Computed values

A free-standing (111) slab, 3.12 nm thick, of AuAl2 [Fm-3m] (27-atomic-layer slab, Al-terminated on both sides, unrelaxed spacing of 0.87 Å to the subsurface Au layer) was studied in PBEsol on rescaled r²SCAN geometries, where its density of states at the Fermi level equals 0.544 states/(eV atom). Within HSE06, Hf on Ga's site next to Mg on Ga's site in beta-Ga2O3 [C2/m] (charge +1, spin 1/2, on the Ga site with 6 O at a mean 2.00 Å and the Ga site with 6 O at a mean 2.00 Å, about C1 symmetry, nucleus: O with 3 Ga at 1.85 to 1.93 Å, 2.75 Å from the atom with the most spin) is found to have a principal ¹⁷O hyperfine value (smallest in size) of 0.68 MHz, a principal ¹⁷O hyperfine value (middle in size) of 0.86 MHz, a principal ¹⁷O hyperfine value (largest in size) of -18.1 MHz and a core-polarization part of the isotropic ¹⁷O hyperfine coupling of 4.95 MHz. Within HISS, N(O) in rutile GeO2 [P4_2/mnm] (M_tot = 1 μ_B at q = 0, M_tot = 0 μ_B at q = -1) (remark: such values missed their lab check) is found to have an emission width at 0 K (hole capture at charge -1) of 0.66 eV. Within BEEF-vdW on rev-vdW-DF2 geometries, an ordered monolayer of the thiol C11H22S (R-SH → RS* + H*, R = undec-10-enyl, H* on a surface anion) on bare m-HfO2(001) surface (2.53 molecules/nm², 2 per cell) (remark: not checked against measurements; the surface may rebuild to a lower form; includes a rearrangement of the surface) is found to have a reaction energy per molecule (from the uncoated surface and the gas, negative if favourable) of -1.73 eV. A Ga atom (bonded to 5 O at 1.90 to 2.05 Å) in a-GaZnO (Ga:Zn = 1:1) (defect-free, melt-quenched sample 4) was studied in r²SCAN (remark: such values missed their lab check; a learned potential made the glass), where its quadrupole coupling C_Q of ⁷¹Ga equals 9.7 MHz and its field-gradient asymmetry η equals 0.41. Within DD-PBE0 on HSE06 geometries, Zn(Al)-Mg(Al) in AlN (charge 0, spin 1, about Cs symmetry, nucleus: Al with 4 N at 1.88 to 1.89 Å, 1.88 Å from the atom with the most spin, mean of 2 alike) is found to have a quadrupole coupling eQVzz/h of ²⁷Al of 2.72 MHz and a net spin on the atom (in its Voronoi cell) of -0.002 electrons. Within r²SCAN+rVV10, polar orthorhombic (Pca21) Hf0.5Zr0.5O2 with Lu on 6.25% of the cation sites and compensating vacancies on 1.56% of the O sites ((001) thin film, in-plane biaxial strain -2%, one Hf15Zr15Lu2O63 quasirandom supercell, homogeneous ferroelectric switching with the path passing through the tetragonal polymorph) (remark: not checked against measurements) is found to have a switching barrier of 45.1 meV per formula unit, an energy of the reversed state relative to the start, with the dopants left in place of 12.2 meV per formula unit and a spontaneous polarization (half the charge switched along c) of 55.0 μC/cm². One impact of a neutral 15 eV Ar atom on bare (100)-oriented MgO surface (incident along the normal, aimed at a point 0.1 Å from the highest Mg atom, on a line that passes 0.10 Å from Mg at the top and 0.09 Å from O 2.1 Å below the top, slab at 0 K, at the moment of the greatest force on the projectile) was studied in RPBE on r²SCAN geometries (remark: not checked against measurements; one trajectory, not a mean), where its potential energy (relative to the slab at rest and the projectile far away) equals 8.07 eV. A Zn atom (neighbours O at 1.92, 2.04 and 2.07 Å; H at 1.65 Å; nearest metal Zn at 3.22 Å; 1.65 Å from the defect) at an O vacancy holding one H (charge -1; as H on metal; the missing O was bonded to 3 In and 1 Zn; nearest metals In at 2.1 Å, In at 2.1 Å, Zn at 2.2 Å, In at 2.6 Å and Zn at 3.7 Å) in amorphous In-Ga-Zn-O (In:Ga:Zn = 10:1:1) was studied in r²SCAN (remark: such values missed their lab check; a learned potential made the glass; it may ionize in a larger cell; metals trap two of the electrons, and in HSE06 such forms are almost never as stable as charge +1), where its quadrupole coupling C_Q of ⁶⁷Zn equals 28.4 MHz and its field-gradient asymmetry η equals 0.63. Within r²SCAN + T-matrix and Boltzmann transport, Te(Ge) in Ge (charge state +1, 1 unpaired electron, free-carrier scattering neglected, defect concentration 1 × 10²⁰ cm⁻³) (remark: this method missed its lab check on dopants that give free carriers; leaves out scattering by the defect's spin or reorientation; sensitive to a small gap between the defect's levels) is found to have a lattice thermal conductivity at 300 K (with only the defect's mass change) of 51.2 W/(m K) and a lattice thermal conductivity at 300 K (with only the defect's force-constant change) of 42.0 W/(m K). Within HSE06 ΔSCF on r²SCAN geometries, an In atom (with a share of the trapped electrons; neighbours O at 2.06, 2.10, 2.24 and 2.32 Å; nearest metal In at 2.66 Å; 5.21 Å from the defect) at interstitial H (charge -1; as a hydroxyl; nearest metals In at 2.5 Å, In at 2.5 Å, In at 2.8 Å, In at 3.0 Å and In at 3.3 Å) in a-InGaO (In:Ga = 3:1) (remark: not checked against measurements; a learned potential made the glass; it may ionize in a larger cell; metals trap two of the electrons, and in HSE06 such forms are almost never as stable as charge +1; includes a lasting rearrangement of the glass; without the cell's charged background, about 0.2 eV higher per unit of positive charge) is found to have a core-level In 3d binding-energy shift (relative to its element's mean in the defect-free film) of -0.42 eV. One impact of a neutral 25 eV Xe atom on F-bearing amorphous SiO2, rearranged (target at 0 K, bombarded at normal incidence, line of incidence 0.56 Å from F (1.4 Å below the surface) and 0.92 Å from Si (2.3 Å below), depth zero at the highest host atom, negative on the vacuum side) was studied in r²SCAN molecular dynamics (remark: one trajectory, not a mean; a learned potential made the glass), where its distance from the projectile to its nearest atom (at 85 fs) equals 2.47 Å, its distance from the projectile to its nearest atom (at 191.8 fs) equals 2.79 Å, its distance from the projectile to its nearest atom (at 317.8 fs) equals 3.06 Å, its distance from the projectile to its nearest atom (at 473.8 fs) equals 3.25 Å and its distance from the projectile to its nearest atom (at 590.8 fs) equals 3.88 Å.